Computed values

compound & symmetry & system & method & remark & result & experiment \\
\hline
Ba$_2$EuB$_2$O$_6$ & #12 & - & DFT-r2SCAN & - & G 35 GPa; Young's modulus (Y) 92 GPa & - \\
FeMnP$_4$ & #18 & - & DFT-PBE & - & cell volume per atom 13 Å^3/atom & - \\
ThNBr & P4/nmm & (001) surface & r²SCAN+D4 & - & ionization potential (IP) 6.2 eV & - \\
scheelite HoLiF$_4$ & - & - & r²SCAN+rVV10 & 4f moments left out & magnetic moment per atom 0.0 μB/atom & saturation moment per atom 1.16 μB (scheelite, 4.2 K) \\